1. RbCu4S3 (P4/mmm): DFT (PBEsol) density of states within about 0.2 eV of the Fermi level 0.501 states/eV per atom, shear modulus (Hill average) 23.23 GPa, Young's modulus (Hill average) 60.68 GPa, elastic constant C11 97.84 GPa, elastic constant C12 20.91 GPa, elastic constant C13 41.23 GPa
2. MgBiO3 (R-3), (10-10) plane strained biaxially by +1%: DFT (PBEsol) volume 13.7 Å³/atom
3. 3R-WS2 (R3m), -2.4% uniaxial strain along [1-100]: PET-OMAD-S+D3(BJ) (machine-learned potential) energy relative to the unstrained cell 7.552 meV/atom, uniaxial stress, positive in tension -6.232 GPa
4. Au5Ag (Cmmm), under uniaxial strain of -1% in the [010] direction: DFT (PBEsol) volume 16.9 Å³/atom
5. RuPtZnAl (F-43m): HISS density of states within about 0.2 eV of the Fermi level 0.194 states/eV per atom, mean Fermi velocity 11.75 10⁵ m/s, shear modulus (Hill average) 125.0 GPa, Young's modulus (Hill average) 316.1 GPa, elastic constant C11 374.8 GPa, elastic constant C12 147.6 GPa
6. MnGa2In6 (P-62m): HSE12 density of states within about 0.2 eV of the Fermi level 0.383 states/eV per atom, largest spin moment on one atom 4.595 μB
7. ordered Mg0.5Zn0.5O (R3m), (0001) plane strained biaxially by -2%: DFT-LDA calculated band gap 1.78 eV; vs lab value: Mg0.5Zn0.5O (alloy): band gap 4.5 eV (film, metastable solid solution)
8. GaN: mBJ calculated smallest direct gap 3.125 eV; vs lab value: band gap 3.39 eV (wurtzite, 298 K)
9. Ag2Cu5Al (I4/mmm): MACE-MPA-0 (machine-learned potential) lowest optical phonon at the zone centre (negative if imaginary) 58.63 cm⁻¹
10. GaSCl (R3m): HSE06+D3(BJ) calculated smallest direct gap 3.967 eV
11. AlInGaBAs4 (Pm), at 1.5 GPa: r2SCAN meta-GGA (remark: without LO-TO splitting) top optical phonon 577 cm-1
12. CsRbCaCl4 (I4mm), -1.2% biaxial strain in the (001) plane: DFT (PBEsol) lowest optical phonon at the zone centre (negative if imaginary) 22.27 cm⁻¹, mean electronic relative permittivity 2.626, long-wavelength refractive index (mean over directions) 1.620, birefringence (extraordinary less ordinary index) -0.001